Within HSE06 ΔSCF, a Si atom (bonded to 1 H at 1.47 Å, 2 O at 1.62 to 1.76 Å and 1 Si at 2.31 Å; bonded to the added H; 0.2 Å into the Si from the interface) at interstitial H (charge +1; 0.5 Å into the amorphous SiO2 from the interface) in a stack of SiO2 on (001) silicon (model 3) (remark: atoms' shifts narrowly missed their lab check; one small model of the interface; includes a wider rearrangement of the stack; the frozen core made Si's shifts 12% too large in test molecules) is found to have a core-level Si 2p binding-energy shift (relative to the mean line inside the Si without the defect) of 2.83 eV.